Calculated properties

Calculations on the gas-phase ion-pair formation e⁻ + RuCp(allyl)(CO) → Ru(allyl)(CO)⁺ + Cp⁻ + e⁻ with r2SCAN-D4//ωB97X-D3(BJ) (remark: not checked against measurements) yield a thermochemical threshold energy at 0 K of 9.48 eV.
Calculations on the aqueous oxidation of the Si-H bond of Si(SiH3)(SnH3)(OH)-H (a cluster model of SiGeSn) by peracetic acid (3 further explicit waters, etchant at 1 mol/L, multistep oxidation) with LC-ωPBE-D3(BJ)/SMD//B3LYP-D4 (remark: this method missed its lab check) yield a Gibbs energy of the reactant complex relative to the separated reactants (25 °C) of 13.6 kJ/mol, a Gibbs energy of the first transition state relative to the separated reactants (Si-O forms and 2 H transfers, 25 °C) of 63.8 kJ/mol, a Gibbs energy of the intermediate relative to the separated reactants (adduct, 25 °C) of 78.3 kJ/mol, a Gibbs energy of the second transition state relative to the separated reactants (H-O forms, Si-H breaks, O-O breaks and H transfer, 25 °C) of 136.6 kJ/mol and a Gibbs energy of the product complex relative to the separated reactants (25 °C) of -423.2 kJ/mol.
Calculations on Si vacancy in CoSi in P213 with DFT-r2SCAN (remark: it's magnetic in only some functionals) yield a relaxation volume (216-site supercell) of -0.7 Å³ and a distance from the vacant site to the nearest Co atom of 2.30 Å.
With B2GP-PLYP-D3(BJ)//ωB97X-D3(BJ), we obtain for the gas-phase dissociative ionization e⁻ + AcOnBu → CH3CH2CH2CH2OCO⁺ + CH3 + 2 e⁻ (parent molecule: butyl acetate) (remark: this method's mean absolute error is over its lab check's limit) a thermochemical threshold energy at 0 K of 10.68 eV.
Calculations on a Zn atom (bonded to 5 O at 1.94 to 2.08 Å) in amorphous In-Ga-Zn oxide (In:Ga:Zn = 2:2:1) (defect-free, quenched sample 7) with LAK on r2SCAN geometries (remark: such values missed their lab check; a learned potential made the glass) yield a quadrupole coupling C_Q of ⁶⁷Zn of 20.1 MHz.
With DFT-r2SCAN, we obtain for an O atom (bonded to 3 Zn; 3.86 Å from the defect) at interstitial H (charge +1; as a hydroxyl; nearest metals Zn at 2.6 Å, Zn at 2.7 Å, Zn at 2.8 Å, Zn at 3.0 Å and Zn at 3.0 Å) in non-crystalline Ga-Zn oxide of metal composition Ga:Zn = 1:5 (remark: such values missed their lab check; a learned potential made the glass; includes a lasting rearrangement of the glass) a quadrupole coupling C_Q of ¹⁷O of 4.74 MHz and a field-gradient asymmetry η of 0.61.
With CCSD(T)//PBE0-D3(BJ), we obtain for the gas-phase reaction AlEt2Cl + HF → AlEt2F + HCl a reaction enthalpy at 298 K of -21.5 kJ/mol.
With DFT-r2SCAN, we obtain for the intrinsic stacking fault (ISF) on (111) in Ag in #225 (3% tensile strain normal to the plane, including the work done against the constant normal stress) (remark: not checked against measurements) a fault energy of 11.4 mJ/m².
Calculations on an In atom (bonded to 6 O at 2.11 to 2.37 Å) in amorphous In-Ga-Zn oxide (In:Ga:Zn = 5:1:3) (defect-free, quenched sample 1) with DFT-r2SCAN (remark: such values missed their lab check, which had only other elements; a learned potential made the glass) yield a quadrupole coupling C_Q of ¹¹⁵In of 219 MHz and a field-gradient asymmetry η of 0.15.
Calculations on Al(CH3)F2(a) → AlF2(a) + CH3(a), CoAl(110), Al/Co termination with harmonic transition-state theory on rev-vdW-DF2 (remark: this method missed its lab check on barriers; no saddle, as the path falls straight to the products) yield a log10 of the forward rate constant in s⁻¹ (200 °C) of 9.9, a log10 of the forward rate constant in s⁻¹ (300 °C) of 10.3, a log10 of the forward rate constant in s⁻¹ (400 °C) of 10.5, a log10 of the backward rate constant in s⁻¹ (300 °C, per site at unit coverages) of 7.3 and a log10 of the reaction probability per collision from the gas (300 °C) of 0.0.
Calculations on the adsorbed product of the step O-AlMe(OiPr)* + H2O → O-Al(OH)(OiPr)* + CH4 (earlier: AlMe2(OiPr) monomer binds at O-H and loses Me as CH4) on amorphous InGaZnO4 surface with OH at an areal density of 6.9 nm⁻² (adsorbed at an areal density of 0.86/nm²) with r2SCAN on r2SCAN+rVV10 geometries (remark: one small patch, and a learned potential made the glass; the surface is metastable, as it has a lower form; the product may have lower forms) yield a shift of the vacuum level by the adsorbate (relative to the adsorbate-free surface) of 0.06 eV.
With scalar-relativistic LDA, we obtain for a neutral Li atom interacting with a neutral Co atom in vacuum (lowest electronic state obtained, classical binary collision, repulsive part of the potential only, energy in the centre-of-mass frame) (remark: not checked against measurements) a momentum-transfer cross section (at 100 eV) of 1.39 Å², a momentum-transfer cross section (at 300 eV) of 0.717 Å², a momentum-transfer cross section (at 1000 eV) of 0.297 Å² and a momentum-transfer cross section (at 3000 eV) of 0.114 Å².
With transition-state theory on r2SCAN+rVV10, we obtain for MoCl5 adsorbed on a full inhibitor layer of trimethoxy(propyl)silane (bound by Si(nPr)(OMe)3 → SiC5H13O2* + CH2O* + ½ H2; 2.0 per nm²) on bare (110) face of molybdenum (A = 1.54 nm² per cell) (remark: not checked against measurements; the adsorbed precursor is ionized, so this holds only at about one per cell; with estimated vibrations) a Arrhenius activation energy of molecular desorption (400 °C) of 2.07 eV, a log10 of the prefactor of molecular desorption in s⁻¹ (400 °C) of 16.8, a log10 of the rate constant of molecular desorption in s⁻¹ (250 °C) of -3.1, a log10 of the rate constant of molecular desorption in s⁻¹ (400 °C) of 1.4 and a log10 of the rate constant of molecular desorption in s⁻¹ (550 °C) of 4.2.
With DFT-PBEsol, we obtain for oxygen impurity at the CSL Σ3 (112)[1-10] symmetric tilt boundary in face-centred cubic rhodium (one segregated atom for every 0.71 nm² of boundary) (remark: the same calculation in r2SCAN missed its lab check) a segregation energy from an interstitial site in bulk Rh (negative if bound) (most stable site) of -1.14 eV.
Calculations on a ruthenium atom occupying an yttrium lattice site in YAl3N4 in #8 (alloy with ordered site occupancies) with DFT-HSE06 yield an emission width at 300 K (hole capture at charge 0) of 0.55 eV.
With PBEsol + Boltzmann transport with a constant mean free path, we obtain for BaAu2 in P6/mmm (r2SCAN structure) (remark: not checked against measurements) a transverse orbital magnetoresistance Δρ/ρ (averaged over three axes, with field times mean free path at 100 T nm) of 1.2 %, a transverse orbital magnetoresistance Δρ/ρ (averaged over three axes, with field times mean free path at 1000 T nm) of 42 %, a longitudinal orbital magnetoresistance Δρ/ρ (averaged over three axes, with field times mean free path at 100 T nm) of 0.77 % and a longitudinal orbital magnetoresistance Δρ/ρ (averaged over three axes, with field times mean free path at 1000 T nm) of 12 %.
With B3LYP-D4/C-PCM, we obtain for H3O⁺-assisted cleavage of the Si–O bond by H3PO4 in water for the Si(OSiH3)2(OH)-OSiH3 cluster model of SiO2 (associative mechanism, 3 additional explicit waters, preformed etchant complex at 1 mol/L) (remark: this method missed its lab check) a Gibbs energy rise at 25 °C (between the two points that set ωB97M-V's barrier) of 66.8 kJ/mol.
With CCSD(T) with measured sublimation enthalpies and rev-vdW-DF2's formation energy of the solid, we obtain for the reaction 11 Al(C2H5)3(g) + 2 Ta(CH3)3Cl2(g) → Ta2Al(s) + 6 Al(C2H5)2(CH3)(g) + 4 Al(C2H5)2Cl(g) + 13/2 C2H4(g) + 13/2 C2H6(g) a reaction enthalpy at 298 K of -3.53 eV.
With DFT-r2SCAN, we obtain for La2Ru3Ge5 in #72 (crystal structure from r2SCAN, cell edges c, a, b in order of increasing length) a product ρλ of resistivity and mean free path (constant mean free path, along a) of 74.6 ×10⁻¹⁶ Ω m², a product ρλ of resistivity and mean free path (constant mean free path, along b) of 135 ×10⁻¹⁶ Ω m², a product ρλ of resistivity and mean free path (constant mean free path, along c) of 54.1 ×10⁻¹⁶ Ω m² and a product ρλ of resistivity and mean free path (constant mean free path, from the conductivity's mean over directions) of 76.4 ×10⁻¹⁶ Ω m².
Calculations on substitutional aluminum neighboring a chromium interstitial in diamond cubic Si in #227 (charge +1, spin 2, about Cs symmetry, nucleus: Si with 4 Si at 2.33 to 2.36 Å, 4.86 Å from the atom with the most spin, mean of 2 alike) with PBEsol on HSE06 geometries (remark: the isotropic part lacks core polarization) yield an isotropic ²⁹Si hyperfine coupling a of -5.90 MHz and an axial ²⁹Si hyperfine coupling b (A∥ = a + 2b) of -0.63 MHz.
Calculations on polar orthorhombic (Pca21) Hf0.5Zr0.5O2 with Sc on 6.25% of the cation sites and compensating vacancies on 1.56% of the O sites (fully relaxed, single Hf15Zr15Sc2O63 SQS) with DFT (LDA) (remark: not checked against measurements) yield a Hill bulk modulus of 228 GPa and a Hill shear modulus of 108 GPa.
With r2SCAN+rVV10, we obtain for the reaction Hf(OtBu)4 → Hf(OtBu)3* + OtBu* (Hf(OtBu)4 = tetrakis(tert-butoxo)hafnium) at a full inhibitor layer of ethanol (bound by EtOH → C2H5O* + ½ H2; 4.7 per nm²), less one molecule per cell, on bare (111) face of copper (A = 1.48 nm² per cell) (remark: includes a rearrangement of the surface; the inhibitors move aside, over an unknown barrier) a reacting Hf-O distance at the transition state of 3.24 Å and a reacting O-Cu distance at the transition state of 1.93 Å.
With r2SCAN-D4//ωB97X-D3(BJ), we obtain for the gas-phase dissociative electron attachment e⁻ + MoF3(NH2) → MoF2(NH2) + F⁻ (remark: not checked against measurements) a thermochemical threshold energy at 0 K of 1.46 eV.
Calculations on Hf-substituted perovskite SrTiO3 (1 Hf on Ti sites per 4 formula units) ((001) thin film at an equibiaxial strain of -1%, P1 phase, pseudocubic coordinates with a ≤ b, single-domain response at fixed strain and 0 K) with DFT (LDA) (remark: the same calculation in r2SCAN+rVV10 missed its lab check; functionals give different space groups; for one orientation of the dopants; the cell is polar, so this may be a frozen ferroelectric's response; omits the quantum motion that keeps real SrTiO3 non-polar) yield a lowest principal static permittivity of 48.1, a middle principal static permittivity of 191 and a highest principal static permittivity of 203.
Calculations on a tantalum interstitial in c-BN with G0W0@r2SCAN + r2SCAN relaxation energies (remark: a lower state may be missing; spin-orbit coupling matters here, and is left out; less sure for a partly filled d or f shell; an unsure finite-size correction; a charge may not be stable; the host's gap may be too narrow; the guest may have taken a host atom's site; not converged with the cell's size; not checked against measurements) yield a transition level above valence band (+5/+4) of 1.02 eV and a transition level above valence band (+4/+3) of 1.16 eV.
Calculations on the reaction HMe-amd* → Me-amd* + H* on Ni/Si-terminated NiSi(111) (HMe-amd: N,N'-dimethylacetamidine, Me-amd: N,N'-dimethylacetamidinate) with RPBE//rev-vdW-DF2 yield an activation barrier from the adsorbed reactant of 0.79 eV and an energy of the transition state relative to the gas-phase reactant of -0.16 eV.
With rev-vdW-DF2//r2SCAN+rVV10, we obtain for Ti(NMe2)4 adsorbed on fluorinated monoclinic ZrO2(-111), with 18.0 F per nm² (molecular adsorption, coverage 0.75 nm⁻²) (remark: not checked against measurements; the surface is metastable, as it has a lower form; a bond of the surface opens) an adsorption energy (negative if bound) of -0.89 eV.
With ωB97M-V/SMD//B3LYP-D4, we obtain for the aqueous cleavage of the Si-Si bond of SiH-Si under the dimer of a nine-atom cage cut from Si(100) and capped with H (a cluster model of silicon) by OH⁻ (3 further explicit waters, etchant at 1 mol/L, associative path) (remark: this method missed its lab check) an electronic energy of the product complex relative to the separated reactants of -118.3 kJ/mol.
Calculations on the reaction O-[C3H9Si]* + MoO2Cl2 → O-MoOCl2(O[C3H9Si])* at a full inhibitor layer of (dimethylamino)trimethylsilane (bound by SiMe3(NMe2) + H* → SiC3H9* + C2H7N; 2.0 per nm²) on (0001) surface of β-Si3N4 with 6.0 OH and 6.0 NH groups per square nanometre (A = 1.50 nm² per cell) with rev-vdW-DF2//r2SCAN+rVV10 (remark: not checked against measurements; the slab has a lower form) yield a transition-state energy (relative to the separated reactants) of 1.93 eV, an activation barrier (from the adsorbed state) of 2.22 eV and a reaction energy (from the separated reactants to the adsorbed products) of -0.14 eV.
With rev-vdW-DF2, we obtain for the conversion of adsorbed CH2CO and adsorbed oxygen into adsorbed CHCO and adsorbed OH on W(110) a C-H distance in the transition state (breaking bond) of 1.52 Å, a H-O distance in the transition state (forming bond) of 1.29 Å, a magnitude of the transition state's imaginary frequency (rigid slab) of 1503 cm-1, a net Bader charge on the adsorbate in the transition state of -2.21 e and a zero-point correction to the forward barrier of -0.18 eV.
Calculations on GaAs (space group F-43m) doped with 3.4×10²⁰ cm⁻³ S occupying 1.56% of the As sublattice (non-SOC calculation, ordered array of neutral impurities, host at its undoped r2SCAN lattice constants) with LAK on r2SCAN geometries (remark: not checked against measurements) yield a Fermi level above the conduction band edge (undoped host with as many electrons in rigid bands) of 0.479 eV and a density of states at the Fermi level (undoped host with as many electrons in rigid bands) of 2.5e+21 per eV per cm³.
With r2SCAN ΔSCF on r2SCAN+rVV10 geometries, we obtain for an N atom (in C6H18N3Ti; bonded to 2 C and Ti; one of 3 alike) of the adsorbed product of the step O-H* + Ti(NMe2)4 → O-Ti(NMe2)3* + HNMe2 on hydroxyl-covered anatase TiO2(001) with a terminal OH density of 4.7 × 10¹⁴ cm⁻² (adsorbed at an areal density of 0.78/nm²) (remark: not checked against measurements; the real surface's full reconstruction is left out; the product may have lower forms) a core-level N 1s binding-energy shift (relative to N bonded to 2 C and Ti in gaseous Ti(NMe2)4) of 0.24 eV, an initial-state part of the N 1s shift (relative to N bonded to 2 C and Ti in gaseous Ti(NMe2)4) of 1.13 eV and a final-state (screening) part of the N 1s shift (relative to N bonded to 2 C and Ti in gaseous Ti(NMe2)4) of -0.89 eV.